* orthorhombic GaAlNAs(110) slab (P222$_1$), t$_{film}$ = 3.6 Å: r2SCAN meta-GGA surface energy 0.21 J/m2